Calculated properties

transition-state theory on optB88-vdW//r²SCAN+rVV10 run on model SiOCH: methylated a-SiO2, 2.8 Si-CH3 nm⁻², 1.4 OH nm⁻², reaction OH* + PhCOOH → C7H5O2* + H2O (PhCOOH = benzoic acid), 1.45 nm² supercell, gas pressure 10 Pa (remark: not checked against measurements; one patch of a glass that a learned potential made; the slab may have a lower form) finished: Arrhenius activation energy of desorption of the gaseous product (250 °C) = 0.42 eV, log10 of the rate constant of desorption of the gaseous product in s⁻¹ (250 °C) = 10.5
transition-state theory on r²SCAN+rVV10 run on OH-terminated amorphous Al2O3 (7.2 OH nm⁻²), reaction O-H* + WOCl4 → O-WOCl3* + HCl, 1.11 nm² supercell, gas pressure 10 Pa (remark: not checked against measurements; one patch of a glass that a learned potential made; other bonds change too; the slab has a lower form) finished: Arrhenius activation energy of desorption of the gaseous product (250 °C) = 0.42 eV, log10 of the prefactor of desorption of the gaseous product in s⁻¹ (250 °C) = 14.2, log10 of the rate constant of desorption of the gaseous product in s⁻¹ (250 °C) = 10.2
transition-state theory on rev-vdW-DF2//r²SCAN+rVV10 run on OH-terminated amorphous Ta2O5 (4.7 OH nm⁻²), reaction Mo(CO)6 → Mo(CO)5* + CO, 1.27 nm² supercell, gas pressure 10 Pa (remark: not checked against measurements; one patch of a glass that a learned potential made; the slab has a lower form) finished: Arrhenius activation energy of desorption of the gaseous product (250 °C) = 0.17 eV, log10 of the rate constant of desorption of the gaseous product in s⁻¹ (250 °C) = 12.6
transition-state theory on r²SCAN+rVV10 run on OH-terminated amorphous HfO2 (6.7 OH nm⁻²), reaction OH* + triazole → C2H2N3* + H2O (triazole = 1,2,4-triazole), 1.19 nm² supercell, gas pressure 10 Pa (remark: not checked against measurements; one patch of a glass that a learned potential made) finished: Arrhenius activation energy of desorption of the gaseous product (250 °C) = 0.68 eV, log10 of the prefactor of desorption of the gaseous product in s⁻¹ (250 °C) = 17.2, log10 of the rate constant of desorption of the gaseous product in s⁻¹ (250 °C) = 10.6